## the reaction CH3Cl* → CH3* + Cl* on Ni(111)
harmonic transition-state theory on RPBE//rev-vdW-DF2 results
remark: the reactant is unbound in this method, so this means little
log10 of the forward rate constant in s⁻¹ (200 °C): 7.6
log10 of the forward rate constant in s⁻¹ (300 °C): 8.7
log10 of the forward rate constant in s⁻¹ (400 °C): 9.4

## α-cristobalite SiO$_{2}$(101) terminated by 4.9 non-geminal single silanol groups per nm², reaction O-Hf(NEt2)3* → O-Hf(NEt2)(NEtCHMe)* + HNEt2 (hydrogen transfer between ligands; following O-H* + Hf(NEt2)4 → O-Hf(NEt2)3* + HNEt2; the grafted Hf is bonded to one O and one OH of the surface), 1.63 nm² cell
HSE06-D3(BJ)//r2SCAN+rVV10 results
remark: not checked against measurements
activation barrier: 1.51 eV

## gaseous SnF2I⁻, singlet, anion of: difluoroiodotin
ωB97X-D3(BJ) results
Sn-F distance (center to ligand): 1.990 Å
Sn-I distance: 2.832 Å
F-Sn-F angle: 94 degrees
F-Sn-I angle: 96 degrees

## a-HfO$_{2}$/a-InGaZnO$_{4}$ stack, O atom (bonded to 2 Zn at 1.87 to 1.96 Å and 1 In at 2.07 Å; 1.7 Å from the defect's centre; at the interface) at interstitial H (charge +1; 1.7 Å into the amorphous HfO2 from the interface) in a stack
r2SCAN ΔSCF on HSE06 geometries results
remark: atoms' shifts narrowly missed their lab check; one small model of the interface
core-level O 1s binding-energy shift (relative to the mean line inside the amorphous InGaZnO4 without the defect): -0.37 eV

## the gas-phase dissociation ZrCl2Br → ZrCl2 + Br
ωB97M-V//ωB97X-D3(BJ) results
remark: not checked against measurements
bond dissociation energy at 0 K: 4.52 eV

## gaseous [ZnF2]2, name: zinc difluoride dimer
ωB97M-V without VV10//ωB97X-D3(BJ) results
dipole moment: 0.00 D

## polar orthorhombic (Pca21) Hf0.5Zr0.5O2, (001) film at +1% biaxial strain, one quasi-random Hf16Zr16O64 cell, single domain, axis 1 the long one and 3 along the polarization as counted from fluorite
LDA results
remark: not checked against measurements
piezoelectric constant d33,f of a clamped film (along its normal): -5.12 pm/V

## adsorbate-free Co (0001) facet, C atom (in C2H6N; bonded to 3 H and N; one of 2 alike) of the adsorbed product of the step SiMe3* → SiMe2* + Me* (earlier: SiMe3(NMe2) dissociates at its bond to NMe2), coverage 1.19 per nm²
r2SCAN+rVV10 results
remark: the product may have lower forms
bond length C-H: 1.10 Å
bond length C-N: 1.47 Å
height above the adsorbate-free surface's top heavy atom: 2.6 Å

## clean Si(001)-2×1, reaction AsH3(g) → AsH2* + H* (dissociative adsorption; AsH2 goes to the Ga atom and H to the Si atom) at the two atoms of one dimer (bare Si and bare Ga), 2.36 nm² cell
r2SCAN+rVV10 results
length of the new As-Ga bond in the product: 2.44 Å
length of the new H-Si bond in the product: 1.49 Å

## gaseous Mn(CO)2, name: dicarbonylmanganese
ωB97X-D3(BJ) results
zero-point energy: 0.424 eV
lowest harmonic wavenumber: 78 cm-1
highest harmonic wavenumber: 2143 cm-1

## gas-phase ion-pair formation e⁻ + Zr(OEt)4 → Zr(OEt)3⁺ + OEt⁻ + e⁻
r2SCAN-D4//ωB97X-D3(BJ) results
remark: not checked against measurements
thermochemical threshold energy at 0 K: 8.80 eV

## polar orthorhombic (Pca21) ZrO2 with Ba on 3.12% of the cation sites and compensating vacancies on 1.56% of the O sites, (001) film at +1% biaxial strain, one quasi-random Zr31BaO63 cell, single domain, axis 1 the long one and 3 along the polarization as counted from fluorite
LDA results
remark: not checked against measurements
piezoelectric constant e33: -2.03 C/m²
piezoelectric constant e31: -1.59 C/m²
piezoelectric constant e32: -1.95 C/m²
piezoelectric constant e15: -0.29 C/m²
piezoelectric constant e24: 0.63 C/m²